Calculated properties

* layered hexagonal (held flat) AlN with Y on 8.33% of the cation sites, clamped to the wurtzite phase's (0001) plane at +2% biaxial strain, one quasi-random Al44Y4N48 cell: r2SCAN+rVV10 mean atomic charge of Al from Bader analysis 2.52 e, mean atomic charge of Y from Bader analysis 1.94 e, mean atomic charge of N from Bader analysis -2.47 e
* rs-AlN with 16.7 cation% Be and 16.7 cation% Ti, σ = 0, single SQS configuration, Al32Be8Ti8N48: r2SCAN+rVV10 mean atomic charge of Al from Bader analysis 2.54 e, mean atomic charge of Ti from Bader analysis 2.10 e, mean atomic charge of Be from Bader analysis 1.75 e, mean atomic charge of N from Bader analysis -2.34 e